## rhombohedral Ag25Ge2 in No. 166, far configuration
PBEsol results
remark: doubtful
density of states within about 0.4 eV of the Fermi level: 0.235 states/eV per atom
interaction energy of the pair (negative for attraction): -0.054 eV

## Mg5Ag4Cu in P4/mmm, Ni substituting for Ag (8-fold site), 1 in 16
r2SCAN results
density of states within about 0.4 eV of the Fermi level: 0.279 states/eV per atom

## monoclinic La2AgGa10 in No. 12, indium on the gallium site (In_Ga) (site 1 of 4), substituted fraction x = 1/40
HISS results
density of states within about 0.4 eV of the Fermi level: 0.225 states/eV per atom

## rhombohedral Hf7C3 in No. 166, niobium on the hafnium site (Nb_Hf) (site 2 of 4), substituted fraction x = 1/28
r2SCAN+D3(BJ) results
density of states within about 0.4 eV of the Fermi level: 0.524 states/eV per atom

## orthorhombic Fe5Co6Si in No. 71, neutral vacant cobalt site (Va_Co) (14-fold site), 24-atom host supercell
r2SCAN results
density of states within about 0.4 eV of the Fermi level: 0.311 states/eV per atom
spin polarisation near the Fermi level: -4.75 %
net spin moment of the cell: 48.34 μB
largest spin moment on one atom: 3.170 μB

## triclinic Nb4W3 in No. 1
HSE12 results
density of states within about 0.4 eV of the Fermi level: 0.645 states/eV per atom

## 1T-hafnium ditelluride, selenium on the tellurium site (Se_Te), substituted fraction x = 1/18
LDA+SOC results
density of states within about 0.4 eV of the Fermi level: 0.314 states/eV per atom

## monoclinic MgYAg6 in No. 12, neutral vacant silver site (Va_Ag) (next to 8 Ag, 1 Mg and 3 Y), 32-atom host supercell
EV93 results
density of states within about 0.4 eV of the Fermi level: 0.413 states/eV per atom

## Mg5In in Cmmm, neutral Mg vacancy (site 3 of 3), 36-atom cell
LDA results
density of states within about 0.4 eV of the Fermi level: 0.423 states/eV per atom

## cubic ScCu4In in No. 216, zinc on the copper site (Zn_Cu), substituted fraction x = 1/16
r2SCAN results
density of states within about 0.4 eV of the Fermi level: 0.302 states/eV per atom

## PtCu3Al in R3m, neutral Cu vacancy (next to 3 Al and 9 Cu), 35-atom cell
r2SCAN+SOC results
density of states within about 0.4 eV of the Fermi level: 0.392 states/eV per atom

## orthorhombic TaNb2Ru5 in No. 55
r2SCAN results
density of states within about 0.4 eV of the Fermi level: 0.501 states/eV per atom

## Ir2HgO6 in P-31m, neutral Hg-on-Ir antisite, 27-atom cell
PBEsol results
density of states within about 0.4 eV of the Fermi level: 0.698 states/eV per atom
net spin moment of the cell: 0.001 μB
largest spin moment on one atom: 0.000 μB

## Ti2NbMn3 in P4/mmm
r2SCAN results
remark: doubtful
density of states within about 0.4 eV of the Fermi level: 0.689 states/eV per atom
spin polarisation near the Fermi level: -49.17 %
largest spin moment on one atom: 2.907 μB

## Ti10PtSb5 in I422, neutral Ti-on-Sb antisite (next to 10 Ti), 32-atom cell
PBEsol results
density of states within about 0.4 eV of the Fermi level: 1.005 states/eV per atom

## monoclinic CuBSe2 in No. 12, arsenic on the selenium site (As_Se) (4-fold site), substituted fraction x = 1/16
r2SCAN results
density of states within about 0.4 eV of the Fermi level: 0.211 states/eV per atom